Computed values

- AgCoAl [R3m, #160]: DFT (PBEsol) DOS near EF (about ±0.2 eV) 0.736 states/eV per atom, average Fermi velocity 3.174 10⁵ m/s, spin polarisation of the electronic states near the Fermi level -40.11 %, largest single-site spin moment (m_max) 0.984 μB
- ordered Ta0.5Nb0.5Al3 [C2/m, #12], +2.4% [001] uniaxial strain: r2SCAN meta-GGA atomic volume 15.9 Å^3/atom